Relaxed structures from a DFT study of a Ga vacancy near the interface of pseudomorphic Al0.5Ga0.5N on GaN(0001)

They can include metastable forms and reference structures, such as a clean host or a free molecule. Learned potentials proposed many of the starting structures, and made any amorphous part.

A periodic cell (Al80Ga239N320, charge -3), relaxed in HSE06:
639
Lattice="12.7344 11.0283 0 -12.7344 11.0283 0 0 0 25.6158" pbc="T T T"
N 0.001 1.839 0.709
N -4.776 4.593 0.682
N -1.591 4.597 0.718
N 1.589 4.598 0.665
N 4.777 4.597 0.718
N -6.369 7.351 0.68
N -3.181 7.354 0.727
N -0.003 7.352 0.68
N 3.185 7.354 0.725
N 6.363 7.352 0.682
N -11.142 10.111 0.709
N -7.959 10.106 0.665
N -4.774 10.111 0.725
N -1.594 10.109 0.683
N 1.593 10.111 0.728
N 4.772 10.109 0.683
N 7.96 10.111 0.725
N 11.137 10.106 0.665
N -9.554 12.865 0.665
N -6.366 12.869 0.718
N -3.187 12.865 0.683
N 0.001 12.869 0.729
N 3.181 12.867 0.684
N 6.369 12.868 0.728
N 9.547 12.867 0.673
N -4.781 15.622 0.682
N -1.592 15.625 0.728
N 1.589 15.625 0.684
N 4.778 15.625 0.728
N -3.184 18.381 0.725
N -0.003 18.378 0.674
N 3.185 18.38 0.719
Ga -3.182 3.67 1.348
Ga 3.173 3.668 1.342
Ga -4.781 6.43 1.345
Ga 1.586 6.423 1.344
Ga -6.379 9.19 1.344
Ga -0.007 9.185 1.343
Ga 6.364 9.187 1.343
Ga -7.971 11.943 1.343
Ga -1.6 11.946 1.343
Ga 4.772 11.946 1.343
Ga 11.143 11.943 1.342
Ga -3.193 14.703 1.344
Ga 3.178 14.706 1.344
Ga -4.782 17.458 1.345
Ga 1.586 17.468 1.348
Ga -0.004 20.222 1.342
Ga 0.009 3.674 1.355
Ga -1.586 6.43 1.359
Ga 4.778 6.43 1.359
Ga -9.548 9.199 1.355
Ga -3.182 9.193 1.357
Ga 3.189 9.191 1.356
Ga 9.561 9.196 1.357
Ga -11.138 11.95 1.37
Ga -4.778 11.952 1.359
Ga 1.596 11.952 1.356
Ga 7.971 11.952 1.359
Ga -6.37 14.704 1.361
Ga 0.004 14.712 1.358
Ga 6.375 14.709 1.358
Ga -1.584 17.47 1.36
Ga 4.777 17.47 1.359
N -3.18 3.672 3.3
N 0.007 3.687 3.282
N 3.175 3.685 3.274
N -4.775 6.43 3.3
N -1.59 6.435 3.306
N 1.589 6.439 3.296
N 4.776 6.435 3.306
N -9.538 9.191 3.282
N -6.364 9.186 3.296
N -3.181 9.193 3.307
N -0.003 9.192 3.299
N 3.184 9.194 3.307
N 6.363 9.19 3.299
N 9.546 9.188 3.304
N -11.142 11.948 3.289
N -7.956 11.936 3.274
N -4.775 11.949 3.306
N -1.594 11.948 3.299
N 4.772 11.948 3.299
N 7.961 11.949 3.306
N 11.134 11.936 3.274
N 1.593 11.951 3.308
N -6.373 14.702 3.308
N -3.189 14.703 3.3
N 0.001 14.708 3.309
N 3.181 14.706 3.3
N 6.371 14.705 3.308
N -4.781 17.458 3.3
N -1.592 17.462 3.307
N 1.589 17.467 3.3
N 4.777 17.462 3.306
N -0.014 20.216 3.274
Ga -4.764 4.591 3.946
Ga 1.592 4.583 3.943
Ga -3.182 7.349 3.94
Ga 0.001 7.348 3.943
Ga 3.181 7.347 3.94
Ga -6.367 7.354 3.944
Ga 6.363 7.35 3.943
Ga -7.969 10.115 3.944
Ga -4.782 10.11 3.94
Ga -1.593 10.11 3.942
Ga 1.59 10.109 3.938
Ga 4.776 10.11 3.942
Ga 7.962 10.11 3.941
Ga 11.153 10.115 3.943
Ga -3.19 12.866 3.944
Ga -0.003 12.87 3.939
Ga 3.185 12.871 3.942
Ga 6.372 12.865 3.941
Ga -4.787 15.619 3.946
Ga -1.597 15.628 3.941
Ga 1.592 15.638 3.946
Ga 4.777 15.628 3.941
Ga -3.185 18.381 3.941
Ga 0.013 1.829 3.995
Ga -1.574 4.581 3.955
Ga 4.754 4.58 3.955
Ga -11.144 10.125 3.995
Ga -9.566 12.858 3.998
Ga -6.392 12.857 3.955
Ga 9.574 12.858 3.958
Ga 0.002 18.404 3.958
Ga 3.18 18.403 3.955
N -0.171 1.935 5.831
N -11.144 9.911 5.831
N -9.382 12.964 5.833
N -4.773 4.594 5.901
N -1.605 4.637 5.902
N 1.591 4.611 5.893
N 4.786 4.638 5.902
N -6.358 7.347 5.9
N -3.187 7.365 5.897
N 0.001 7.364 5.899
N 3.18 7.364 5.898
N 6.368 7.366 5.899
N -7.947 10.101 5.894
N -4.771 10.107 5.897
N -1.589 10.113 5.899
N 1.59 10.116 5.897
N 4.771 10.113 5.899
N 7.952 10.107 5.897
N 11.129 10.101 5.894
N -6.327 12.858 5.902
N -3.171 12.861 5.899
N 0.002 12.868 5.897
N 3.179 12.868 5.899
N 6.353 12.861 5.897
N 9.508 12.859 5.904
N -4.779 15.622 5.901
N -1.603 15.609 5.898
N 1.591 15.622 5.9
N 4.784 15.609 5.898
N -0.031 18.345 5.904
N 3.212 18.345 5.902
N -3.195 18.375 5.898
Ga 0.009 3.632 6.516
Ga 3.172 3.633 6.516
Ga -3.162 3.665 6.519
Ga -4.77 6.432 6.528
Ga -1.594 6.441 6.531
Ga 1.591 6.421 6.528
Ga 4.775 6.441 6.531
Ga -9.584 9.22 6.516
Ga -6.378 9.195 6.528
Ga -3.188 9.194 6.53
Ga 0.001 9.191 6.53
Ga 3.18 9.191 6.53
Ga 6.369 9.195 6.531
Ga 9.559 9.195 6.527
Ga -4.772 11.946 6.531
Ga -1.588 11.95 6.53
Ga 4.77 11.95 6.53
Ga 7.953 11.946 6.531
Ga -8.003 11.96 6.516
Ga 1.59 11.951 6.53
Ga 11.185 11.959 6.516
Ga -6.391 14.693 6.519
Ga -3.194 14.699 6.529
Ga -0.002 14.711 6.528
Ga 3.184 14.711 6.528
Ga 6.375 14.698 6.528
Ga -4.782 17.46 6.528
Ga -1.601 17.454 6.53
Ga 1.591 17.485 6.518
Ga 4.782 17.454 6.53
Ga 0.031 20.248 6.516
N -3.185 3.677 8.489
N -0.006 3.69 8.493
N 3.187 3.69 8.491
N -4.774 6.433 8.491
N -1.595 6.444 8.497
N 1.591 6.439 8.492
N 4.775 6.444 8.497
N -9.543 9.178 8.493
N -6.364 9.187 8.492
N -3.183 9.193 8.494
N 0 9.195 8.492
N 3.181 9.194 8.494
N 6.364 9.194 8.492
N 9.545 9.187 8.494
N -7.946 11.944 8.491
N -4.768 11.945 8.497
N -1.589 11.948 8.492
N 1.59 11.949 8.493
N 4.77 11.948 8.492
N 7.948 11.945 8.497
N 11.127 11.944 8.491
N -6.369 14.705 8.491
N -3.187 14.701 8.491
N -0.002 14.703 8.492
N 3.183 14.704 8.49
N 6.367 14.701 8.493
N -4.78 17.461 8.491
N -1.601 17.452 8.496
N 1.591 17.459 8.488
N 4.781 17.452 8.496
N -0.011 20.206 8.491
N -11.144 11.946 8.764
Ga 0.021 1.823 9.08
Ga -4.769 4.593 9.113
Ga -1.585 4.591 9.112
Ga 1.591 4.581 9.108
Ga 4.764 4.591 9.112
Ga 3.179 7.349 9.12
Ga -6.367 7.354 9.116
Ga -3.185 7.353 9.121
Ga 0.002 7.35 9.117
Ga 6.366 7.354 9.119
Ga -11.145 10.135 9.08
Ga -7.972 10.116 9.108
Ga -4.783 10.109 9.12
Ga -1.592 10.11 9.119
Ga 1.589 10.11 9.122
Ga 4.775 10.11 9.119
Ga 7.961 10.109 9.12
Ga 11.155 10.117 9.108
Ga -9.575 12.853 9.077
Ga -6.379 12.861 9.112
Ga -3.185 12.865 9.119
Ga -0.002 12.868 9.121
Ga 3.183 12.87 9.119
Ga 6.366 12.864 9.122
Ga 9.559 12.862 9.109
Ga -4.783 15.621 9.113
Ga -1.598 15.622 9.12
Ga 1.591 15.632 9.113
Ga 4.777 15.622 9.12
Ga -3.186 18.381 9.118
Ga -0.001 18.389 9.109
Ga 3.182 18.388 9.111
N -0.04 1.858 11.11
N -4.777 4.597 11.08
N -1.602 4.604 11.086
N 1.592 4.602 11.083
N 4.778 4.605 11.086
N -6.364 7.351 11.081
N -3.189 7.355 11.088
N 0.001 7.358 11.082
N 3.179 7.355 11.088
N 6.369 7.358 11.082
N -11.147 10.065 11.11
N -7.955 10.108 11.083
N -4.777 10.107 11.088
N -1.59 10.112 11.082
N 1.588 10.11 11.087
N 4.775 10.112 11.082
N 7.953 10.108 11.088
N 11.139 10.108 11.083
N -9.514 12.889 11.104
N -6.359 12.866 11.086
N -3.178 12.866 11.082
N -0.003 12.864 11.087
N 3.183 12.867 11.081
N 6.358 12.864 11.088
N 9.539 12.869 11.08
N -4.773 15.625 11.08
N -1.597 15.616 11.087
N 1.592 15.621 11.079
N 4.773 15.616 11.087
N -3.19 18.377 11.087
N -0.005 18.369 11.08
N 3.185 18.367 11.085
Ga -11.143 11.948 11.596
Ga -3.184 3.674 11.711
Ga -0.004 3.676 11.702
Ga 3.183 3.674 11.712
Ga -4.779 6.431 11.715
Ga -1.592 6.435 11.703
Ga 1.588 6.428 11.713
Ga 4.777 6.435 11.703
Ga -9.554 9.188 11.701
Ga -6.375 9.19 11.713
Ga -3.185 9.193 11.706
Ga -0.004 9.188 11.717
Ga 3.184 9.191 11.707
Ga 6.365 9.191 11.717
Ga 9.555 9.193 11.702
Ga -7.962 11.949 11.712
Ga -4.775 11.949 11.704
Ga -1.595 11.946 11.718
Ga 1.592 11.949 11.707
Ga 4.771 11.946 11.718
Ga 7.96 11.949 11.704
Ga 11.138 11.95 11.713
Ga -6.37 14.704 11.7
Ga -3.19 14.702 11.716
Ga 0.001 14.707 11.705
Ga 3.179 14.704 11.716
Ga 6.37 14.705 11.705
Ga -4.779 17.46 11.715
Ga -1.592 17.461 11.702
Ga 1.588 17.463 11.71
Ga 4.776 17.461 11.703
Ga -0.001 20.214 11.712
N -11.113 11.965 13.63
N -3.216 3.659 13.689
N 0.028 3.704 13.671
N 3.153 3.669 13.695
N -4.806 6.415 13.689
N 1.56 6.422 13.69
N -1.563 6.455 13.666
N 4.805 6.455 13.666
N -9.514 9.202 13.671
N -6.394 9.17 13.69
N -3.152 9.21 13.667
N -0.031 9.176 13.691
N 3.213 9.211 13.666
N 6.334 9.174 13.691
N 9.576 9.205 13.666
N -7.981 11.926 13.695
N -1.621 11.93 13.691
N 4.742 11.93 13.691
N 11.102 11.926 13.695
N -4.742 11.965 13.666
N 1.621 11.966 13.667
N 7.985 11.965 13.666
N -6.337 14.723 13.665
N -3.215 14.686 13.69
N 0.03 14.721 13.666
N 3.152 14.686 13.69
N 6.397 14.721 13.666
N -4.808 17.444 13.69
N 1.56 17.441 13.688
N -1.564 17.476 13.665
N 4.807 17.476 13.665
N -0.039 20.195 13.695
Ga 0.011 1.834 14.247
Ga -11.142 10.121 14.247
Al -9.56 12.862 14.236
Al -4.776 4.594 14.263
Ga -1.589 4.596 14.274
Al 1.59 4.597 14.261
Ga 4.775 4.597 14.274
Al -6.369 7.351 14.263
Ga -3.182 7.354 14.276
Al -0.002 7.352 14.264
Ga 3.185 7.354 14.276
Al 6.364 7.352 14.264
Al -7.96 10.108 14.261
Ga -4.775 10.111 14.276
Al -1.594 10.109 14.266
Ga 1.593 10.111 14.279
Al 4.773 10.109 14.266
Ga 7.961 10.111 14.276
Al 11.14 10.108 14.261
Ga -6.367 12.867 14.274
Al -3.186 12.866 14.265
Ga 0.001 12.869 14.279
Al 3.181 12.866 14.266
Ga 6.369 12.868 14.277
Al 9.55 12.865 14.262
Al -4.779 15.622 14.263
Ga -1.592 15.625 14.277
Al 1.59 15.624 14.264
Ga 4.777 15.625 14.276
Ga -3.183 18.382 14.275
Al -0.003 18.38 14.262
Ga 3.185 18.383 14.274
N -9.584 12.848 16.149
N 0.028 1.855 16.226
N -4.81 4.577 16.163
N -1.567 4.615 16.239
N 1.559 4.581 16.163
N 4.806 4.614 16.239
N -6.4 7.333 16.163
N -0.034 7.336 16.164
N 6.334 7.335 16.164
N -3.156 7.37 16.239
N 3.212 7.371 16.239
N -11.115 10.126 16.226
N -7.99 10.089 16.163
N -4.746 10.126 16.239
N -1.625 10.092 16.165
N 1.62 10.127 16.241
N 4.742 10.092 16.165
N 7.986 10.126 16.239
N 11.107 10.089 16.163
N -3.215 12.848 16.165
N 3.15 12.847 16.166
N 9.514 12.849 16.164
N -6.337 12.884 16.239
N 0.028 12.883 16.241
N 6.393 12.883 16.24
N -4.807 15.605 16.163
N -1.564 15.639 16.239
N 1.558 15.602 16.164
N 4.803 15.639 16.239
N -3.156 18.396 16.239
N -0.034 18.358 16.163
N 3.212 18.393 16.239
Ga -3.194 3.671 16.801
Al 0.004 3.677 16.788
Ga 3.174 3.668 16.792
Ga -4.786 6.428 16.802
Al -1.588 6.437 16.798
Ga 1.582 6.428 16.802
Al 4.78 6.436 16.798
Al -9.549 9.194 16.788
Ga -6.378 9.186 16.801
Al -3.18 9.194 16.8
Ga -0.01 9.185 16.805
Al 3.188 9.194 16.801
Ga 6.358 9.185 16.804
Al 9.555 9.193 16.797
Ga -7.972 11.944 16.792
Ga -1.602 11.943 16.805
Ga 4.766 11.943 16.805
Ga 11.136 11.944 16.792
Al -11.139 11.95 16.782
Al -4.772 11.951 16.798
Al 1.596 11.951 16.802
Al 7.963 11.951 16.799
Al -6.363 14.708 16.797
Ga -3.194 14.7 16.803
Al 0.004 14.708 16.8
Ga 3.174 14.7 16.804
Al 6.371 14.708 16.799
Ga -4.785 17.456 16.802
Al -1.587 17.464 16.798
Ga 1.582 17.456 16.801
Al 4.779 17.464 16.798
Ga -0.007 20.215 16.791
N 0.033 3.697 18.687
N -1.558 6.455 18.694
N 4.809 6.455 18.694
N -9.518 9.209 18.687
N -3.149 9.211 18.695
N 3.217 9.212 18.696
N 9.582 9.209 18.693
N -11.109 11.967 18.682
N -4.741 11.967 18.694
N 1.625 11.968 18.698
N 7.991 11.967 18.694
N -6.333 14.725 18.693
N 0.033 14.724 18.696
N 6.4 14.724 18.695
N -1.559 17.48 18.694
N 4.81 17.48 18.694
N -3.217 3.659 18.762
N 3.151 3.659 18.756
N -4.807 6.415 18.764
N 1.559 6.417 18.763
N -6.398 9.171 18.762
N -0.032 9.174 18.766
N 6.334 9.173 18.765
N -7.991 11.93 18.756
N -1.624 11.93 18.766
N 4.742 11.93 18.766
N 11.109 11.93 18.756
N -3.216 14.686 18.765
N 3.151 14.686 18.765
N -4.808 17.443 18.764
N 1.559 17.442 18.763
N -0.033 20.199 18.756
Ga 0.008 1.842 19.322
Al -4.781 4.592 19.332
Ga -1.583 4.599 19.328
Al 1.585 4.591 19.325
Ga 4.782 4.599 19.328
Al -6.373 7.349 19.331
Al -0.007 7.35 19.332
Al 6.36 7.349 19.332
Ga -3.176 7.357 19.333
Ga 3.191 7.357 19.333
Ga -11.135 10.115 19.322
Al -7.966 10.107 19.325
Ga -4.768 10.114 19.332
Al -1.599 10.107 19.334
Ga 1.599 10.115 19.336
Al 4.769 10.107 19.334
Ga 7.966 10.114 19.332
Al 11.137 10.107 19.325
Al -9.558 12.863 19.322
Ga -6.361 12.871 19.329
Al -3.191 12.864 19.333
Ga 0.007 12.872 19.336
Al 3.177 12.864 19.335
Ga 6.375 12.872 19.334
Al 9.545 12.863 19.328
Al -4.782 15.621 19.332
Ga -1.585 15.629 19.334
Al 1.585 15.621 19.333
Ga 4.783 15.629 19.334
Ga -3.177 18.385 19.332
Al -0.006 18.378 19.328
Ga 3.191 18.387 19.329
N -4.812 4.576 21.223
N 1.556 4.576 21.216
N -6.403 7.332 21.222
N -0.036 7.334 21.223
N 6.332 7.333 21.224
N -7.994 10.089 21.216
N -1.627 10.09 21.226
N 4.74 10.09 21.226
N 11.106 10.089 21.216
N -9.586 12.847 21.213
N -3.219 12.847 21.225
N 3.148 12.847 21.227
N 9.514 12.847 21.219
N -4.81 15.604 21.223
N 1.556 15.602 21.224
N -0.036 18.359 21.219
N 0.03 1.856 21.282
N -1.563 4.614 21.288
N 4.806 4.614 21.288
N -3.154 7.371 21.293
N 3.214 7.371 21.293
N -11.113 10.127 21.282
N -4.745 10.127 21.292
N 1.622 10.128 21.296
N 7.988 10.127 21.292
N -6.337 12.884 21.288
N 0.03 12.884 21.297
N 6.396 12.885 21.294
N -1.562 15.641 21.294
N 4.805 15.641 21.294
N -3.154 18.398 21.292
N 3.214 18.397 21.289
Ga -3.194 3.67 21.863
Al 0.005 3.679 21.859
Ga 3.172 3.669 21.859
Ga -4.786 6.428 21.866
Al -1.587 6.436 21.865
Ga 1.581 6.427 21.862
Al 4.78 6.436 21.865
Al -9.547 9.194 21.859
Ga -6.379 9.185 21.862
Al -3.18 9.194 21.868
Ga -0.011 9.184 21.867
Al 3.189 9.193 21.868
Ga 6.357 9.184 21.867
Al 9.556 9.194 21.863
Ga -7.971 11.942 21.859
Ga -1.603 11.942 21.868
Ga 4.765 11.942 21.868
Ga 11.133 11.942 21.859
Al -11.138 11.951 21.856
Al -4.772 11.951 21.865
Al 1.597 11.951 21.869
Al 7.965 11.951 21.865
Al -6.363 14.708 21.863
Ga -3.195 14.699 21.867
Al 0.005 14.709 21.869
Ga 3.173 14.7 21.868
Al 6.372 14.708 21.868
Ga -4.786 17.456 21.866
Al -1.587 17.466 21.865
Ga 1.581 17.457 21.863
Al 4.78 17.466 21.866
Ga -0.01 20.214 21.859
N 0.034 3.697 23.748
N -9.516 9.21 23.748
N -11.108 11.968 23.743
N -3.218 3.657 23.816
N 3.149 3.657 23.81
N -4.809 6.414 23.821
N 1.557 6.416 23.816
N -1.557 6.455 23.756
N 4.81 6.455 23.756
N -6.4 9.17 23.815
N -3.149 9.211 23.76
N -0.035 9.172 23.823
N 3.218 9.212 23.76
N 6.332 9.171 23.822
N 9.584 9.21 23.753
N -7.993 11.928 23.81
N -1.626 11.929 23.823
N 4.741 11.929 23.823
N 11.107 11.928 23.81
N -4.74 11.968 23.756
N 1.626 11.969 23.762
N 7.993 11.968 23.756
N -6.332 14.726 23.753
N -3.219 14.685 23.822
N 0.035 14.726 23.761
N 3.149 14.686 23.823
N 6.402 14.725 23.76
N -4.811 17.442 23.821
N 1.557 17.442 23.816
N -1.558 17.482 23.757
N 4.811 17.482 23.757
N -0.035 20.198 23.81
Ga 0.008 1.84 24.39
Al -4.777 4.593 24.404
Ga -1.585 4.596 24.393
Al 1.587 4.592 24.396
Ga 4.779 4.597 24.393
Al -0.004 7.349 24.403
Al 6.362 7.349 24.404
Al -6.372 7.351 24.403
Ga -3.178 7.355 24.396
Ga 3.188 7.354 24.395
Ga -11.137 10.116 24.39
Al -7.964 10.108 24.396
Ga -4.772 10.113 24.395
Al -1.597 10.107 24.404
Ga 1.597 10.112 24.396
Al 4.772 10.107 24.404
Ga 7.966 10.113 24.396
Al 11.139 10.108 24.395
Al -9.557 12.863 24.397
Ga -6.365 12.87 24.393
Al -3.191 12.865 24.404
Ga 0.004 12.872 24.397
Al 3.18 12.866 24.405
Ga 6.375 12.87 24.397
Al 9.549 12.864 24.4
Al -4.783 15.621 24.404
Ga -1.588 15.629 24.397
Al 1.587 15.625 24.405
Ga 4.782 15.629 24.397
Ga -3.178 18.385 24.396
Al -0.004 18.381 24.4
Ga 3.188 18.387 24.393
